Calculated properties

Within LDA, Al2NiPtTi2 (P-6m2) is found to have a calculated electronic band gap of 0.00 eV.